DFT results

compound & space group & functional & interband ε2 (0.5 eV) & interband ε2 (0.75 eV) & interband ε2 (1 eV) & interband ε2 (1.25 eV) & interband ε2 (1.5 eV) & interband ε2 (2 eV) \\
\hline
LaHg3 & P63/mmc & r²SCAN & 90 & 55 & 36 & 28 & 17 & 11 \\
TiMoRh6 & No. 123 & r²SCAN & 28 & 43 & 69 & 66 & 62 & 53 \\